{"formula": "AgRh2Si", "sg": "P4/mmm, tetragonal", "xc": "optPBE-vdW", "energy of formation [eV per atom]": -0.4}
{"formula": "HfO4Zr", "sg": "Cmmm, orthorhombic", "xc": "DFT (LDA)", "volume [Å³ per atom]": 12}
{"formula": "RbCsMgCl4", "sg": "I4mm", "xc": "OFR2", "volume [Å³ per atom]": 29}
{"formula": "Cl5CsMgRb2", "sg": "Immm, orthorhombic", "xc": "DFT (LDA)", "mean electron mass [electron masses]": 0.46}